First-principles data

With PBEsol, we obtain for a film with its surfaces parallel to the (001) planes of Au₃Ag₄ (≈12 Å thick, Ag → Hg substitution at the outermost Ag sites) a workfunction of 4.5 eV.